DFT results

AlB5N6 (R32), -1.6% strain applied along the [11-20] axis; PBE+D3(BJ); mean transverse strain 0.688 %
ZrHfMo4N6 (P-3m1), -3% strain applied along the [0001] axis; PBEsol; mean transverse strain 0.944 %
HfPt2Se6 (P-3m1), +1% strain applied along the [1-100] axis; PBE+D3(BJ); mean transverse strain -0.305 %
Cu2ZnGeTe4 (I-42m), -1.5% uniaxial strain along [001]; PBEsol; mean transverse strain 0.572 %